Computed values

When AgH3F4 (space group #148) is calculated with r2SCAN+D4 (remark: or more), the largest principal effective mass of holes is 50 m₀. We ran r2SCAN meta-GGA on As2PTe3I3 (space group #157) and found that its largest principal effective mass of holes is 0.76 m₀, its splitting between the top two valence bands at the VBM is 0.70 eV, its closest approach in energy of the next band to the lowest conduction band in the vicinity of the CBM is 0.24 eV, its minimum energy spacing between the highest and second-highest valence bands near the band edge is 0.46 eV and its avg. in-plane mh* from r2SCAN is 0.49 m₀. When Sr2ZnWO6 (space group I4/m) is calculated with r2SCAN meta-GGA, the largest principal effective mass of holes is 1.76 m₀, the splitting between the top two valence bands at the VBM is 0.06 eV, the closest approach in energy of the next band to the lowest conduction band in the vicinity of the CBM is 0.41 eV and the minimum energy spacing between the highest and second-highest valence bands near the band edge is 0.00 eV. When PbSnS2 (space group Pmc21) is calculated with r2SCAN+rVV10, the largest principal effective mass of holes is 1.29 m₀, the splitting between the top two valence bands at the VBM is 0.52 eV, the closest approach in energy of the next band to the lowest conduction band in the vicinity of the CBM is 0.69 eV, the minimum energy spacing between the highest and second-highest valence bands near the band edge is 0.19 eV and the hole effective mass averaged in the layer plane is 0.42 m₀. When Zr3I2Br4 (space group #8) is calculated with r2SCAN meta-GGA, the largest principal effective mass of holes is 18.79 m₀, the density of states effective mass of holes mdh is 1.81 m₀, the splitting between the top two valence bands at the VBM is 0.03 eV and the minimum energy spacing between the highest and second-highest valence bands near the band edge is 0.00 eV. When the silver gold chloride AgAuCl2 (space group #49) is calculated with r2SCAN meta-GGA, the largest principal effective mass of holes is 1.19 m₀, the splitting between the top two valence bands at the VBM is 1.18 eV, the closest approach in energy of the next band to the lowest conduction band in the vicinity of the CBM is 0.79 eV, the minimum energy spacing between the highest and second-highest valence bands near the band edge is 1.01 eV and the avg. in-plane mh* from r2SCAN is 0.40 m₀. When Rb2O2 (rubidium peroxide) (space group #71) is calculated with r2SCAN meta-GGA, the largest principal effective mass of holes is 4.06 m₀, the splitting between the top two valence bands at the VBM is 0.53 eV, the closest approach in energy of the next band to the lowest conduction band in the vicinity of the CBM is 1.44 eV, the minimum energy spacing between the highest and second-highest valence bands near the band edge is 0.36 eV, the splitting between the spin-up and spin-down conduction band minima is 0.00 eV and the depth of the highest opposite-spin valence state below the valence band maximum is 0.00 eV. When the cesium mercury scandium iodide CsHgScI6 (space group #146) is calculated with r2SCAN+rVV10, the largest principal effective mass of holes is 2.35 m₀, the splitting between the top two valence bands at the VBM is 0.11 eV, the closest approach in energy of the next band to the lowest conduction band in the vicinity of the CBM is 0.90 eV and the minimum energy spacing between the highest and second-highest valence bands near the band edge is 0.00 eV.